| Crystal | Symmetry | System | Theory | Remark | Electron work function [eV] | measured |
|---|---|---|---|---|---|---|
| bct indium metal(001) slab | - | 6.7 Å film | DFT-r2SCAN | doubtful | 4.27 | In (I4/mmm): work function = 4.09 eV (polycrystal, photoelectric effect) |
| monoclinic ordered Hf0.5Ti0.5Ge0.5Si1.5(100) slab | No. 5 | 8.6 Å film | DFT-PBE | - | 4.07 | - |
| E-phase TiNiSi(100) slab | - | 6.1 Å film | DFT-r2SCAN | - | 4.66 | - |
| tetragonal LuNi4As2(001) slab | No. 136 | 7.4 Å film | DFT-PBEsol | - | 4.52 | - |
| AuCuSn2 | P-3m1 | (10-10) surface, 14.7 Å film | RPBE | - | 3.91 | - |
| orthorhombic rhodium monogermanide(100) slab | No. 62 | 11.3 Å film | AM05 | - | 4.44 | - |
| VWCN | R3m | (11-20) surface, 7.5 Å film | r²SCAN+rVV10 | - | 4.26 | - |
| WSSe | - | substitutional Sb impurity at the S site (Sb_S) in a sheet, 1 in 12 | revPBE | doubtful | 4.76 | - |
| CoNiGeSi | Pmm2 | (110) surface, 8.9 Å film | DFT-PBEsol | - | 4.87 | - |
| GeBi2Te4 | - | substitutional Br impurity at the Te site (Br_Te) (3-fold site) in a sheet, 1 in 16 | DFT (LDA) | doubtful | 4.30 | - |
| RuIr | P-6m2 | (11-20) surface, 8.1 Å film | PW91 | - | 4.53 | - |
| NiSi | - | (001) film, about 8 Å thick, with Pt for the outermost Ni | PW91 | - | 4.74 | - |
| D019 YAl3 | P63/mmc | (0001) surface, 6.8 Å film | DFT-PBE | - | 3.37 | - |
| Ge2CrWTe6 | - | 2D slab | DFT-PBEsol | - | 4.56 | - |
| NbWS2TeSe | - | 2D slab | PBEsol+SOC | doubtful | 5.65 | - |
| orthorhombic platinum(IV) fluoride(110) slab | No. 43 | 10.1 Å film | DFT-PBE | - | 8.29 | - |